Simulation summary

Crystal, Symmetry, System, Method, Remark, Result
amorphous InGaZnO4 of low density (5.24 g/cm³), -, "In atom (neighbours O at 2.10, 2.11, 2.12, 2.14 and 2.17 Å; nearest metal Ga at 3.13 Å; 4.79 Å from the defect) at an O vacancy (charge +1; the missing O was bonded to 2 Ga and 2 Zn; nearest metals Ga at 1.7 Å, Zn at 2.1 Å, Zn at 2.3 Å, Ga at 2.6 Å and Zn at 3.5 Å)", LAK on r2SCAN geometries, a learned potential made the glass; the structure isn't a minimum in HSE06; this form is never the stable one in HSE06, s-like net spin within the atom's PAW radius 0.005 electrons; α minus β p-electron population in the atom's PAW sphere 0.003 electrons; d contribution to the atomic spin moment inside the PAW sphere 0.001 electrons
entrance-channel complex of the gas-phase WF₆ + SiH₃ → WF₅ + SiH₃F abstraction, -, calculated as a doublet, ωB97X-D3(BJ), -, scissile W–F bond distance 1.84 angstrom; MBO(W–F) for the bond broken during the reaction 1.07; r(Si–F) for the bond made in the reaction 3.31 angstrom; silicon-fluorine bond order from Mayer analysis for the bond that the reaction forms 0.00
the gas-phase ligand exchange RhCl3 + Al(CH3)3 → Rh(CH3)Cl2 + Al(CH3)2Cl, -, -, ωB97M-V//ωB97X-D3(BJ), not checked against measurements; a ground state's spin is unsure, 298 K reaction enthalpy -163.6 kJ/mol; ΔG_r at 1 bar and 100 °C -169.9 kJ/mol; ΔG_r at 1 bar and 200 °C -171.9 kJ/mol; ΔG_r at 1 bar and 300 °C -173.8 kJ/mol; ΔG_r at 1 bar and 400 °C -175.9 kJ/mol
"Ge(100)-(2×1), with one H on each dimer atom", -, "etch step (*Ge)2(*GeH)GeH + CF2(g) → (*Ge)(*GeH)GeH-CF2-*Ge (CF2 inserting into the Ge-Ge back bond), 1.28 nm² cell", r2SCAN+rVV10, -, "change in the slab's outward dipole per simulation cell on going from the unreacted surface to the saddle point -0.03 e Å; transition-state Hirshfeld charge of the reacting carbon atom 0.09 e; out-of-plane dipole change per cell with the reaction products still adsorbed (relative to the surface before reaction, positive outwards) -0.11 e Å"
electrode reaction [SnCl₃(H₂O)₃]⁺ + 2 e⁻ = [SnCl₃]⁻ + 3 H₂O in water, -, -, PBE0-D3(BJ)/SMD//B3LYP-D4 with no outer waters and a literature proton hydration energy, the same calculation in ωB97M-V/SMD missed its lab check; the method's mean absolute error on like measurements is 0.38 V, E°_red (vs. SHE) 0.65 V
metathesis reaction NbF₅ + SiH(CH₃)₃ → NbHF₄ + SiF(CH₃)₃ in the gas phase, -, -, ωB97M-V//ωB97X-D3(BJ), not checked against measurements, 298 K activation enthalpy for the singlet channel measured from the separated-reactant asymptote 47.1 kJ/mol
the second intermediate in the aqueous cleavage of the Si-N bond of Si(NHSiH3)2(NH2)-NH2 (a cluster model of silicon nitride) by F⁻, -, "3 further explicit waters, etchant at 1 mol/L, associative path; at this point: adduct", B3LYP-D4/C-PCM, -, r(Si–N_leaving) 1.978 angstrom; d(Si–F) of the new bond 1.751 angstrom; angle between the newly formed bond and the leaving-group bond 179 deg
"polar orthorhombic (Pca21) Hf0.5Zr0.5O2 with Sc on 6.25% of the cation sites, compensating vacancies on 1.56% of the O sites and uncompensated vacancies on 1.56% of the O sites", -, "stress-free, one quasi-random Hf15Zr15Sc2O62 cell, single domain, axis 1 the long one and 3 along the polarization as counted from fluorite", r2SCAN+rVV10, not checked against measurements, stress-form piezoelectric constant (e33) -1.51 C/m²; stress-form piezoelectric constant (e31) -1.38 C/m²; stress-form piezoelectric constant (e32) -1.53 C/m²; stress-form piezoelectric constant (e15) -0.21 C/m²; stress-form piezoelectric constant (e24) 0.61 C/m²
"methylated amorphous SiO2 (a model of SiOCH), with 2.8 Si-CH3 and 1.4 OH per nm²", -, "(1-ethyl-1,4-cyclohexadiene)(ethylbenzene)ruthenium adsorbed, 1.45 nm² cell", r2SCAN+rVV10, one patch of a glass that a learned potential made; the slab may have a lower form, "adsorption-induced change in cell dipole moment, positive with the positive end outward 0.22 e Å; ΔE_ZPE of adsorption 0.04 eV; entropy change on adsorption (harmonic approximation, 250 °C, 1 bar) -201 J/(mol K)"
hydroxylated monoclinic HfO₂(001) surface (7.6 bridging OH/nm²), -, "surface Hf atom (bonded to 6 O, and to N of the adsorbate; 1.0 Å below the adsorbate-free surface's top heavy atom) beside the adsorbed product of the step O-H* + Sn(NMe2)4 → O-Sn(NMe2)3* + HNMe2, 0.95 nm⁻² coverage", PBEsol ΔSCF on r2SCAN+rVV10 geometries, "its lab check passed, but had no case like this; the product may have lower forms; less sure for a transition metal in a compound", XPS chemical shift of Hf 4f7/2 from the substrate component -0.06 eV
ordered Hf₀.₅Zr₀.₅O₂, "Pc, #7", "N(O)-Mg(Hf) pair, polar orthorhombic phase, Hf and Zr in alternate (001) planes, charge -1, on the O site with 2 Hf at 2.04 to 2.14 Å and 1 Zr at 2.17 Å, atom: N with 1 O at 1.52 Å, 1 Hf at 2.11 Å, 2 Zr at 2.19 to 2.69 Å and 1 Mg at 2.27 Å, part of the defect", HSE06 ΔSCF on r2SCAN geometries, such values missed their lab check, N 1s core-level binding energy shift relative to substitutional N on the O site in charge state -1 1.96 eV
pair of neutral Mn and Ba atoms in vacuum, -, "lowest state found, referenced to the free atoms", scalar-relativistic LDA, not checked against measurements, pair interaction energy at an interatomic distance of 0.7 Å 647.4 eV; pair interaction energy at an interatomic distance of 0.8 Å 396.4 eV; pair interaction energy at an interatomic distance of 0.9 Å 240.9 eV; pair interaction energy at an interatomic distance of 1 Å 146.6 eV; pair interaction energy at an interatomic distance of 1.1 Å 91.46 eV; pair interaction energy at an interatomic distance of 1.2 Å 58.15 eV
"H-passivated Si(001)-2×1, except at the reaction site, with a single C atom in the closest non-bonded top-layer site of the same type", -, "reaction SiHCl3(g) → SiHCl2* + Cl* (dissociative adsorption) at the two atoms of one dimer (bare Si and bare Si), surface supercell of 2.36 nm²", r2SCAN+rVV10, -, TS distance between the two Si atoms that become bonded 3.13 angstrom; transition-state interatomic distance of the Cl–Si bond made in the reaction 2.46 angstrom; transition-state interatomic distance of the Si–Cl bond broken in the reaction 2.15 angstrom; minimum possible magnitude of the imaginary frequency at the saddle point 108 1/cm
reaction AlH(OH₂)(g) → AlH(g) + H₂O(g), -, -, ωB97M-V//ωB97X-D3(BJ), not checked against measurements; a structure keeps a stray imaginary mode, dissociation energy at 0 K 0.36 eV
"breaking of the Sc-O bond in a cluster model of Sc₂O₃, Sc(OH)F(H₂O)-OSc(OH)₂(H₂O), on reaction with OH⁻ in the aqueous phase", -, hydrolysis in 1 M etchant with 3 extra explicit solvent waters, ωB97M-V/C-PCM//B3LYP-D4, "this method missed its lab check; includes the metal's uptake of water; the metal may hold too few waters; forms with a further bridge, which can be much lower, were left out", "Gibbs free energy of the reactant complex relative to the separated reactants at 25 °C -132.1 kJ/mol; Gibbs energy of the activated complex for scandium–oxygen bond rupture minus that of the isolated reactants at 25 °C -83.7 kJ/mol; relative free energy of the product complex (PC) at 25 °C, with the sum of the isolated reactants set to zero -86.7 kJ/mol"
the reaction SiH2Cl2* → SiH2Cl* + Cl* on Ni-terminated δ-Ni2Si(100) (axes b < a < c), -, -, r2SCAN+rVV10//rev-vdW-DF2, not checked against measurements, "reaction energy relative to isolated adsorbed species, without coadsorbate interactions -0.66 eV"
bond scission of adsorbed CCHCHCHCC that gives CCCHCHCC* and H* on molybdenum (321), -, -, optB88-vdW//rev-vdW-DF2, not checked against measurements, "reaction energy relative to isolated adsorbed species, without coadsorbate interactions -0.16 eV"
diamond cubic Si, Fd-3m, "interstitial N, neutral, 1 unpaired electron", PBEsol (partly with r2SCAN force constants) + T-matrix, "not checked against measurements; leaves out scattering by the defect's spin or reorientation; from a small supercell, whose images affect the defect strongly", ν_res for phonon scattering 2.4 THz
an SnS-type monolayer of SnS, -, "at -2% strain along the zigzag axis with the other axis held, relaxed from a polar start", DFT-LDA, not checked against measurements, "σ_AC (2D stress along armchair, positive for tension) -0.19 N/m; stress along the zig-zag direction (2D, positive for tension) -0.67 N/m"
"pyridine adsorbed on fluorinated bixbyite In2O3(111), with 3.4 bridging F per nm²", -, "molecular adsorption, coverage 0.56 nm⁻²", r2SCAN+rVV10, -, Bader net charge on the adsorbed molecule or its fragments 0.12 e; change in vacuum level on adsorption -0.61 eV
amorphous In-Ga-Zn oxide (In:Ga:Zn = 1:2:1), -, "O atom (bonded to 1 In, 2 Ga and 1 Zn; 2.41 Å from the defect) at interstitial H (charge -1; as H on metal; nearest metals Ga at 1.7 Å, In at 2.1 Å, In at 2.4 Å, Zn at 2.8 Å and In at 3.0 Å)", HSE06 on r2SCAN geometries, such values missed their lab check; a learned potential made the glass; usually not the lowest form at this charge; includes a lasting rearrangement of the glass, ¹⁷O NMR quadrupolar coupling parameter C_Q -3.10 MHz
CdTe (cadmium telluride), "F4̄3m, #216", "under (111)[112̄] shear, all other stress components relaxed", r²SCAN, -, ρv² of the slowest elastic wave under 45.5% shear strain 1.7 GPa
"1,2,4-triazole adsorbed on bare Co(0001)", -, "molecular adsorption, coverage 1.19 nm⁻²", rev-vdW-DF2, -, shortest N(adsorbate)-Co(surface) bond length 1.99 angstrom
monoclinic P21/c HfO₂ co-doped with In (12.5%) and Ta (12.5%) on the cation sublattice, -, "fully relaxed Hf₂₄In₄Ta₄O₆₄ supercell, one special quasi-random structure", r²SCAN, not checked against measurements, "smallest pseudocubic lattice constant 5.109 angstrom; pseudocubic lattice parameter b_pc, with a_pc ≤ b_pc ≤ c_pc 5.172 angstrom; longest edge of the pseudocubic cell 5.297 angstrom"
substitutional Ru on one Si site 4.5 Å below the Si-terminated IrSi(011) surface, -, lattice constants ordered b < a < c, rev-vdW-DF2, "this method missed its lab check on pure metals; a whole plane shifted sideways, so it may depend on the slab's size", "substitutional formation energy E_form (Ru supplied by solid ruthenium, Si removed to solid silicon) 3.11 eV"
amorphous Ga-Zn oxide (Ga:Zn = 5:1), -, "O atom (of a hydroxyl; neighbours Ga at 1.88 Å (which has 4 O), Ga at 2.00 Å (5 O); H at 0.975 Å; 0.97 Å from the defect) at interstitial H (charge -1; as a hydroxyl; nearest metals Ga at 2.4 Å, Ga at 2.6 Å, Ga at 2.6 Å, Ga at 2.8 Å and Zn at 2.8 Å)", LAK on r2SCAN geometries, "such values missed their lab check; a learned potential made the glass; it may ionize in a larger cell; metals trap two of the electrons, and in HSE06 such forms are almost never as stable as charge +1; includes a lasting rearrangement of the glass", ¹⁷O NMR quadrupolar coupling parameter C_Q 6.91 MHz; η (EFG) 0.73
Ag at the Σ13 (510) symmetric tilt grain boundary about [001] in fcc Cu, -, "segregation site: most open Cu, boundary area per solute atom = 0.98 nm²", r²SCAN, this method missed its lab check, "solute segregation energy, referenced to a substitutional site in bulk Cu (negative values favour segregation) -0.89 eV"
Be-doped tetragonal (P42/nmc) Hf₀.₅Zr₀.₅O₂ with Be on 3.12% of cation sites and compensating vacancies on 1.56% of O sites, -, "fully relaxed Zr₁₆Hf₁₅BeO₆₃ supercell, one special quasi-random structure", r²SCAN, the same calculation in r2SCAN+rVV10 missed its lab check, E − E_Pca2_1 20.6 meV per formula unit
β-Si3N4(0001) with 6.0 NH2 and 6.0 NH per nm², -, "band of the antisymmetric Si-N stretch of NH bonded to two Si (one mode per cell) at the reacting site after the step N-H* + SiMe3Cl → N-SiMe3* + HCl, 1.5 nm² cell", GGA-PBEsol, such values missed their lab check in r2SCAN+rVV10; the product may have lower forms, ω_harm 971 1/cm
sphalerite zinc telluride, -, Coᵢ, r2SCAN+rVV10 with HSE06 band edges, "a lower state may be missing; spin-orbit coupling matters here, and is left out; less sure for a partly filled d or f shell; a charge may not be stable", (0/-) acceptor level above the valence band 2.17 eV; (0/-) acceptor level below the conduction band 0.15 eV; (-/2-) double acceptor level above the valence band 2.24 eV; (-/2-) double acceptor level below the conduction band 0.09 eV
P2/Al₃Ti(110) (Al-terminated), -, -, r2SCAN+rVV10//rev-vdW-DF2, the same calculation in rev-vdW-DF2 missed its lab check, formation energy referenced to gas-phase PH₃ and H₂ -2.06 eV
SnNi₂Hf₂, "P4/mbm, #127", -, RPBE, not checked against measurements; the lattice has imaginary phonons at 295 K in one or more functionals, combined area of the spin-up and spin-down Fermi surfaces 17.6 Å⁻²; mean Fermi velocity v_F 4.86 ×10⁵ m/s; DOS at E_F 0.416 states/(eV atom)